## Ca2GeO4 in Fddd
LDA results
formation energy per atom: -2.9 eV per atom

## CsI2Br in Pnma
r2SCAN results
cell volume per atom: 45 A^3/atom

## InGa6As7 in R3m, neutral Ga-site vacancy (site 4 of 6), 42-atom supercell, referenced to the pure elements
r2SCAN results
remark: doubtful
ΔE_f: 3.7 eV

## La2CuZn4Al3 in P-4m2, Cd substituting for Al (4-fold site), 16.7% Cd
r2SCAN results
D(E) averaged from about 0.4 eV below to about 0.4 eV above E_F: 0.482 states/eV per atom

## Pt3S4Te2 in C2/m, (010) surface plane, 11.3 Å thick film
PBEsol results
D(E) averaged from about 0.2 eV below to about 0.2 eV above E_F: 0.426 states/eV per atom

## RbAgZnSe2 in C2/m, Pb replacing Ag, 1 in every 6 substituted
PBEsol results
calculated maximum gap around the Fermi energy: 0.896 eV
calculated occupied-unoccupied gap: 0.120 eV

## NaSr2Pb2B3N6 in Fmmm
r2SCAN results
calculated density: 5.615 g cm⁻³
average nearest-neighbour interatomic distance: 1.811 angstrom
lattice parameter a: 7.563 angstrom
lattice parameter b: 10.63 angstrom
c lattice constant: 10.73 angstrom
mean interatomic distance between strontium and its 6 nearest neighbouring atoms: 2.696 angstrom

## Cs2ZnF5 in P4/mmm, neutral H interstitial, 32-atom cell, from the pure elements
PET-OMAD-S (machine-learned potential) results
ΔE_f: -3.2 eV